DFT results

* GeSi$_{7}$ (space group P$\bar{4}$m2), +1.5% biaxial strain in the (001) plane: HSE06 hybrid DFT calculated band gap 0.85 eV
* SrAl$_{2}$S$_{4}$ (space group I422), +1.6% biaxial strain in the (110) plane: QSGW calculated band gap 5.91 eV
* YAgSSe (space group Cmm2): BEEF-vdW calculated band gap 1.06 eV
* MnIr2 (space group Cmmm), +2.4% uniaxial strain along [010]: BEEF-vdW calculated band gap 0.00 eV
* In$_{2}$AlGaS$_{6}$ (space group P1): HSE06 hybrid DFT calculated band gap 2.77 eV
* K4H2ClBr (space group P2/m), +1.5% biaxial strain in the (001) plane: DD-RSH-CAM calculated band gap 6.59 eV
* RbNaLi2Te2 (space group P4mm): optB88-vdW calculated band gap 1.91 eV
* LuVO4 (space group P2/c): HSE06 hybrid DFT calculated band gap 3.32 eV; vs experimental value: LuVO4 (I41/amd): band gap = 3.8 eV (single crystal)